A Ni substitutional on Cr in tetragonal CrRb2H5 (P4/mmm, tetragonal) (site fraction 1/4) was studied in PBEsol+SOC (remark: not the ground state), where its total spin magnetic moment of the cell equals 9.997 μB, its highest spin moment of any atom equals 3.037 μB and its largest absolute orbital contribution to an atom's magnetic moment equals 0.018 μB. Within GGA-PBEsol, N substituting for O (site 3 of 7) in La2Zr2GeO9 (C2/m) (1 in 18) is found to have a total spin magnetic moment of the cell of 1 μB and a highest spin moment of any atom of 0.552 μB. Within GGA-PBEsol, a Ge substitutional on P in trigonal CrLaP2O8 (P-3, trigonal) (site fraction 1/6) is found to have a total spin magnetic moment of the cell of 8 μB and a highest spin moment of any atom of 2.220 μB. F substituting for O in TiVO3 (R-3) (1 in 24) was studied in r²SCAN, where its total spin magnetic moment of the cell equals 1 μB and its highest spin moment of any atom equals 2.021 μB.